SevenNet-0 (machine-learned potential) predicts that tetragonal Al2CuAuSe4 (I-4, No. 82) (under +3.38% shear between [100] and [001]) (remark: without LO-TO splitting) has a maximum zone-center phonon frequency (no LO-TO splitting) of 334 cm^-1.
LDA predicts that hexagonal AlIrTi (P-62m, No. 189) has a density of states within about 0.2 eV of the Fermi energy of 0.447 states/eV per atom.
HSE06 gives tetragonal RhTa5 (P4/mmm, No. 123) ((001) plane strained biaxially by +2%) (remark: without LO-TO splitting) a maximum zone-center phonon frequency (no LO-TO splitting) of 186 cm^-1.
LDA gives hexagonal Cr3Ta4 (P6/mmm, No. 191) (uniaxial strain ε = +2.4% along [0001]) a density of states within about 0.2 eV of the Fermi energy of 0.827 states/eV per atom.
SevenNet-0 (machine-learned potential) gives CaY2InO (P4/mmm) (remark: without LO-TO splitting) a maximum zone-center phonon frequency (no LO-TO splitting) of 232 cm^-1.
EAM (force field) gives AgNi5 (Pmmm) (on the lattice of AgCu5) (remark: without LO-TO splitting) a maximum zone-center phonon frequency (no LO-TO splitting) of 261 cm^-1.
r²SCAN gives tetragonal Ag2BaAs2 (P4/mmm, No. 123) a theoretical energy gap of 0.00 eV.
PET-OMat-S (machine-learned potential) predicts that Mg4SnSiO8 (F-43m) has a transverse wave speed cT in a polycrystalline solid of 4.444 km s⁻¹ and a θD from elastic constants of 667.3 K.
rVV10 predicts that orthorhombic SnCd4Te5 (Immm, No. 71) has a density of states within about 0.2 eV of the Fermi energy of 0.200 states/eV per atom.
PBEsol+DMFT gives trigonal Fe7Co2 (P-31m, No. 162) a largest screened d-shell local moment in the paramagnetic phase of 0.742 Bohr magnetons, a max. instantaneous d moment of 1.966 Bohr magnetons and a quasiparticle mass enhancement 1/Z of 1.866.
r²SCAN gives TiNbSb (I4mm) an ab-plane electron-phonon resistivity at 300 K of 31.34 uOhm cm, a c-axis electron-phonon resistivity at 300 K of 22.79 uOhm cm, a λep of 0.365 and a conduction-electron mean free path at 300 K of 6.076 nm.
r²SCAN predicts that orthorhombic Ni2Sc2Si (Immm, No. 71) ((001) plane strained biaxially by -1.5%) has a maximum distance from Ni to its first-shell neighbors of 2.753 Å and a strain perpendicular to the (001) plane of 1.547 %.